{"compound": "Mg2HgSe3", "space_group": "#9", "method": "r2SCAN with spin–orbit coupling", "Seebeck coefficient S (undoped, DOS scattering, 900 K) [μV/K]": -924}